Simulation summary

compound	symmetry	theory	average volume per atom [Å^3/atom]
CaSr3Ni	Fmm2, #42	HSE06	42.5
MgCd3SSe3	Cm	r2SCAN	27.3
Zr8Sn2C4SbAs	Imm2, #44	MACE-MPA-0 (machine-learned potential)	17.5
Cs5CuSb2	R-3m	PBEsol	42.4